We ran r²SCAN on As3PPb2Zn2 (space group C2, No. 5) and found that its E_form is -0.12 eV/atom. When Rh2Si2U (space group Fmmm, No. 69) is calculated with PBEsol, the E_form is -0.81 eV/atom.